tetragonal CuAuPd$_4$ (P4/mmm, no. 123), (101) facet, 10.7-Å-thick slab
functional: DFT (PBEsol)
surface energy: 1.8 J/m²

monoclinic RhTa (P2/m, no. 10), (001) facet, 11.3-Å-thick slab
functional: TM
remark: doubtful: it includes the strain energy of another functional's geometry
surface energy: 2.7 J/m²